Computed values

At the r2SCAN+rVV10 level, polar orthorhombic Hf0.5Zr0.5O2 (space group 29) with cation-site Sr at 3.12% and compensating O vacancies on 1.56% of the O sublattice (film orientation (111), -2% biaxial strain, Zr16Hf15SrO63 simulation cell, one quasi-random structure) shows an effective coordination number of Sr of 6.3, a mean interatomic distance from Sr to its bonded neighbors of 2.426 angstrom, an effective coordination number of Hf of 6.7, a mean interatomic distance from Hf to its bonded neighbors of 2.114 angstrom, an effective coordination number of Zr of 6.7 and a mean interatomic distance from Zr to its bonded neighbors of 2.130 angstrom.
According to r2SCAN+rVV10, antipolar orthorhombic (Pbca) ZrO2 with Sr on 3.12% of the cation sites and compensating vacancies on 1.56% of the O sites (clamped to the polar phase's (111) plane at +1% biaxial strain, in its own lowest orientation, one quasi-random Zr31SrO63 cell) has an effective coordination number of Sr of 6.5, a mean interatomic distance from Sr to its bonded neighbors of 2.475 angstrom, an effective coordination number of Zr of 6.7, a mean interatomic distance from Zr to its bonded neighbors of 2.152 angstrom, an effective coordination number of O of 3.4 and a mean interatomic distance from O to its bonded neighbors of 2.153 angstrom.